compound & space group & case & functional & remark & result \\
\hline
Sb₂Te₃ & - & Sb PKA, tetradymite structure, 6-fold coordinated by Te, 140-atom supercell at 0 K, r2SCAN+rVV10 lattice constants, recoil ~3° from [0001̄] and 49° from a bond direction, impact parameter 2.3 Å with the Sb atom 4.0 Å ahead, single trajectory at 5.76 eV recoil energy & RPBE on r2SCAN geometries & not checked against measurements & total formation energy of the relaxed residual defects 2.78 eV \\
GaP & No. 216 & P PKA, single 15.7 eV recoil along [1 0.08 0.09] in a 144-atom cell at 0 K, 4-fold Ga coordination, launched 55° from the vector to a bonded neighbour, initial line of flight passing 1.4 Å from the Ga atom 4.3 Å ahead & r2SCAN & not checked against measurements & total formation energy of the relaxed residual defects 7.65 eV \\
GaN & No. 186 & N PKA, wurtzite, coordinated by 4 Ga, 192-atom supercell at 0 K, recoil direction about 3° from [112̄0] and 38° from the direction to a bonded neighbor, impact parameter 0.2 Å with the N atom 3.2 Å ahead & r2SCAN molecular dynamics & not checked against measurements & E_stored (relaxed defects, E_PKA = 15.7 eV) 7.48 eV; E_stored (relaxed defects, E_PKA = 17.2 eV) 7.48 eV \\
BN & - & recoiling B atom, hexagonal BN structure, bonded to 3 N, 192-atom cell at 0 K, at r2SCAN+rVV10's lattice, kicked about 3° off [10-10], 59° from pointing at a bonded neighbour, on a line that passes 0.1 Å from the N atom 2.9 Å ahead, one trajectory after a recoil of 67.5 eV & RPBE on r2SCAN geometries & not checked against measurements & total formation energy of the relaxed residual defects 8.90 eV \\